DFT results

formula & symmetry & method & calculated bandgap energy [eV] \\
\hline
SbAsO$_{4}$ & P2$_{1}$/m & rev-vdW-DF2 & 3.2 \\
NaLiZnCl$_{4}$ & Pc & r2SCAN+rVV10 & 5.3 \\
NaAuTe & Pmma & hybrid DFT (HSE06) & 0.1 \\
YBH & Cmcm & r2SCAN+rVV10 & 0.0 \\